Computed values

When CsFeF$_4$ (P4/mmm) is calculated with r2SCAN, the E$_{form}$ is -2.83 eV per atom.

When TiCoAuZn (P4/nmm) is calculated with r2SCAN, the E$_{form}$ is -0.36 eV per atom.

We ran r2SCAN on ordered K$_2$Mg$_{0.5}$Zn$_{0.5}$Sn (Pmma) and found that its E$_{form}$ is -0.24 eV per atom.

When Zr5AlSn2 (I4/mcm) is calculated with r2SCAN, the E$_{form}$ is -0.59 eV per atom.